Simulation summary

In<sub>4</sub>Al<sub>3</sub>As<sub>4</sub>Sb<sub>3</sub> [Imm2, no. 44], V<sub>In</sub><sup>0</sup> center (site 3 of 4), 28-atom supercell, referenced to the pure elements | DFT-PBEsol (remark: doubtful) | ΔE<sub>f</sub> 3.21 eV
zircon-type scandium orthovanadate, (110) surface plane, 12.0 Å thick film | r2SCAN+D3(BJ)-ATM | electron affinity (EA) 5.14 eV
NaH<sub>2</sub>I [P2<sub>1</sub>/m, no. 11] | HSE06+D3(BJ) | calculated widest band gap in the vicinity of the Fermi level 5.555 eV | calculated HOMO-LUMO energy gap ΔE<sub>HL</sub> 5.555 eV
pirquitasite (AZTS) [I-4, no. 82], Ge<sub>Sn</sub> center, 1 out of 4 | DFT-HSE06 (remark: doubtful: it includes the strain energy of another functional's geometry) | substitution energy 0.10 eV
ordered Sn<sub>0.375</sub>Si<sub>0.625</sub> [I-42m, no. 121], Bi<sub>Sn</sub> center (site 2 of 2), 1 out of 15 | DFT-r2SCAN | cell length a 5.893 angstrom | unit-cell edge length c 11.71 angstrom | mean distance between the dopant and its 4 nearest neighbours 2.752 angstrom | per-atom volume change ΔV/V<sub>0</sub> 0.891 %
intermetallic AgInGa<sub>2</sub> [P4/mmm, no. 123], Au<sub>Ag</sub> center, 1 out of 8 | MACE-MPA-0 (machine-learned potential) | substitution energy -0.36 eV
ordered Rb0.5K1.5NaAs [P3m1], neutral Na-site vacancy (site 1 of 2), 32-atom host supercell | TASK | net spin magnetization integrated over the cell 1.001 μB | largest single-site spin moment (m<sub>max</sub>) 0.139 μB
intermetallic CaLa<sub>2</sub>Ag<sub>6</sub> [P6/mmm, no. 191], (10-10) surface plane, 14.3 Å thick film | r2SCAN+SOC (remark: doubtful: it includes the strain energy of another functional's geometry) | surface energy per unit area 1.00 J m-2
intermetallic BaAg<sub>2</sub>In<sub>2</sub> [P4/nmm, no. 129], (100) surface plane, 9.5 Å thick film | PET-OMAD-S (machine-learned potential) (remark: doubtful: the cells may differ in a second way, such as a distortion that only some of them made, so their differences needn't come from the stated change) | surface energy per unit area 0.64 J m-2
niobia (Nb<sub>2</sub>O<sub>5</sub>) [C2/m, no. 12], Co<sub>Nb</sub> center, 12.5% Co-doped | DFT-HSE06 (remark: doubtful) | calculated widest band gap in the vicinity of the Fermi level 1.751 eV [experiment: undoped Nb2O5 (U3O8 type): band gap 3.3 eV]
NbVMo6 [P4/mmm], W substituting for Mo (site 2 of 3), 1 in 24 | DFT-r2SCAN | DOS near E<sub>F</sub> (about ±0.4 eV) 0.510 states/eV per atom
W2N3 [P63/mmc], C substituting for N (3-fold site), 1 in 24 | r2SCAN+rVV10 | cell length a 2.894 angstrom | unit-cell edge length c 15.36 angstrom | mean distance between the dopant and its 3 nearest neighbours 2.026 angstrom | per-atom volume change ΔV/V<sub>0</sub> 0.202 %
Ti4N3 [Cmmm], Mo substituting for Ti (5-fold site), 1 in 16 | HISS | DOS near E<sub>F</sub> (about ±0.4 eV) 0.331 states/eV per atom
Ag2FeGeSe4 [Pm], Sb substituting for Ge, 1 in 4 | HSE12 | calculated widest band gap in the vicinity of the Fermi level 0.643 eV | calculated HOMO-LUMO energy gap ΔE<sub>HL</sub> 0.643 eV | net spin magnetization integrated over the cell 1 μB | largest single-site spin moment (m<sub>max</sub>) 3.647 μB
hcp elemental ruthenium [P6<sub>3</sub>/mmc, no. 194], with +1.6% equibiaxial strain applied parallel to (0001) | DFT-HSE06 | DOS near E<sub>F</sub> (about ±0.4 eV) 0.635 states/eV per atom
ordered PdIn<sub>0.5</sub>Ga<sub>0.5</sub> [P6<sub>3</sub>/mmc, no. 194], (11-20) surface plane, 8.3 Å thick film | DFT-r2SCAN | vacuum work function 4.49 eV
NaPSe3 [P-1] | DFT-r2SCAN | harmonic average of the effective mass of holes over crystal directions 0.621 mₑ
TaNi3 [R-3m], (0001) surface, 6.4 Å film | optB88-vdW (remark: doubtful: it includes the strain energy of another functional's geometry) | surface energy per unit area 2.61 J m-2
tantalum tungsten tin sulfide (TaW<sub>2</sub>SnS<sub>8</sub>) [Imm2, no. 44], Li<sub>i</sub><sup>0</sup> center, simulation box of 24 atoms | r2SCAN+rVV10 (remark: doubtful: the cells may differ in a second way, such as a distortion that only some of them made, so their differences needn't come from the stated change) | max. displacement of host atoms 0.979 angstrom
Co3Pd, (0001) film, about 8 Å thick | DFT-PBEsol | DOS near E<sub>F</sub> (about ±0.2 eV) 0.743 states/eV per atom | spin polarisation near the Fermi level -61.51 % | largest single-site spin moment (m<sub>max</sub>) 1.844 μB
cesium magnesium hydride (CsMgH<sub>3</sub>) [R-3m, no. 166] | revTPSS | calculated widest band gap in the vicinity of the Fermi level 3.320 eV | calculated HOMO-LUMO energy gap ΔE<sub>HL</sub> 3.320 eV
titanium molybdenum nitride (Ti<sub>4</sub>MoN<sub>4</sub>) [I4/m, no. 87], (101) surface plane, 10.7 Å thick film | DFT-HSE06 | vacuum work function 2.92 eV
rubidium calcium bromide (Rb<sub>2</sub>CaBr<sub>4</sub>) [C2/m, no. 12], (110) surface plane, 8.2 Å thick film | DFT-HSE06 | calculated smallest direct gap 5.282 eV
A15 W3Si [Pm-3n] | MS2 | calculated energy band gap 0.00 eV [experiment: band gap 0 eV (A15, a metal, no gap)]